DFT results

amorphous Si74Zr21B5 oxynitride with 19% N | r²SCAN with HSE06's shift (remark: a learned potential made the glass) | theoretical optical gap E<sub>opt</sub> from Tauc extrapolation 4.544 eV | index of refraction at 633 nm 1.730
amorphous ZrO<sub>2</sub>-SiO<sub>2</sub> (molar ratio 70:30) | r²SCAN with HSE06's shift (remark: a learned potential made the glass) | theoretical optical gap E<sub>opt</sub> from Tauc extrapolation 5.315 eV | index of refraction at 633 nm 1.976
amorphous Ta<sub>2</sub>O<sub>5</sub>–ZrO<sub>2</sub>–GeO<sub>2</sub> (25 mol% Ta<sub>2</sub>O<sub>5</sub>, 50 mol% ZrO<sub>2</sub>, 25 mol% GeO<sub>2</sub>) | r²SCAN with HSE06's shift (remark: a learned potential made the glass) | theoretical optical gap E<sub>opt</sub> from Tauc extrapolation 4.946 eV | index of refraction at 633 nm 2.059
amorphous Ge41Sb27S25Te7 | r²SCAN with HSE06's shift (remark: a learned potential made the glass; this method failed a lab check: Tauc gap, between like materials) | theoretical optical gap E<sub>opt</sub> from Tauc extrapolation 0.325 eV
amorphous HfO<sub>2</sub>–ZrO<sub>2</sub>–Al<sub>2</sub>O<sub>3</sub>–Ta<sub>2</sub>O<sub>5</sub> (48.2 mol% HfO<sub>2</sub>, 31.3 mol% ZrO<sub>2</sub>, 10.8 mol% Al<sub>2</sub>O<sub>3</sub>, 9.6 mol% Ta<sub>2</sub>O<sub>5</sub>) | r²SCAN with HSE06's shift (remark: a learned potential made the glass) | theoretical optical gap E<sub>opt</sub> from Tauc extrapolation 4.912 eV | index of refraction at 633 nm 2.098
amorphous La<sub>0.57</sub>Zr<sub>0.43</sub>O<sub>0.86</sub>N<sub>0.57</sub> | r²SCAN with HSE06's shift (remark: a learned potential made the glass) | theoretical optical gap E<sub>opt</sub> from Tauc extrapolation 3.075 eV | index of refraction at 633 nm 2.400
amorphous Ta<sub>2</sub>O<sub>5</sub>-GeO<sub>2</sub>-Bi<sub>2</sub>O<sub>3</sub> (molar ratio 68.1:23:8.8) | r²SCAN with HSE06's shift (remark: a learned potential made the glass) | theoretical optical gap E<sub>opt</sub> from Tauc extrapolation 4.566 eV | index of refraction at 633 nm 2.054
amorphous TiO<sub>2</sub>–Ta<sub>2</sub>O<sub>5</sub> (71.8 mol% TiO<sub>2</sub>, 28.2 mol% Ta<sub>2</sub>O<sub>5</sub>) | r²SCAN with HSE06's shift (remark: a learned potential made the glass) | theoretical optical gap E<sub>opt</sub> from Tauc extrapolation 4.189 eV | index of refraction at 633 nm 2.287
amorphous SiO<sub>2</sub>–Na<sub>2</sub>O–B<sub>2</sub>O<sub>3</sub> (74.2 mol% SiO<sub>2</sub>, 20.8 mol% Na<sub>2</sub>O, 5 mol% B<sub>2</sub>O<sub>3</sub>) | r²SCAN with HSE06's shift (remark: a learned potential made the glass) | theoretical optical gap E<sub>opt</sub> from Tauc extrapolation 5.806 eV | index of refraction at 633 nm 1.482
amorphous S<sub>84</sub>As<sub>16</sub> | r²SCAN with HSE06's shift (remark: a learned potential made the glass; this method failed a lab check: Tauc gap, between like materials) | theoretical optical gap E<sub>opt</sub> from Tauc extrapolation 2.366 eV
amorphous Zr66Ta34 oxide | r²SCAN with HSE06's shift (remark: a learned potential made the glass) | theoretical optical gap E<sub>opt</sub> from Tauc extrapolation 4.805 eV | index of refraction at 633 nm 2.190
amorphous Ge38S33Se29 | r²SCAN with HSE06's shift (remark: a learned potential made the glass; this method failed a lab check: Tauc gap, between like materials) | theoretical optical gap E<sub>opt</sub> from Tauc extrapolation 1.738 eV